First-principles data

With hybrid DFT (HSE06), we obtain for NiPt3 (Pm-3m, No. 221) (using the TaPt3 cell parameters) a density of states within about 0.2 eV of the Fermi energy of 0.722 states/eV per atom and a maximum local spin moment of 1.377 Bohr magnetons.

With DFT-PBEsol, we obtain for CaGa2NP3Si (Cm, No. 8) a compression modulus of 78 GPa.